Simulation summary

Task: estimate the r2SCAN+rVV10 result for the rubidium lanthanum cerium sulfide Rb3LaCe2S6 [C2/m, #12].
Answer: magnetization M 0.17 μB/atom